Simulation summary

r2SCAN+rVV10 gives KLiBiCl5 (C2/c) an electrons per atom (filled shells, K 3p) of 6.0, a band centre from the valence band top (filled shells, K 3p) of -11.59 eV, an electrons per atom (filled shells, Bi 6s) of 2.0, a band centre from the valence band top (filled shells, Bi 6s) of -8.82 eV, an electrons per atom (filled shells, Bi 6p) of 1.8 and an electrons per atom (filled shells, Cl 3p) of 5.6.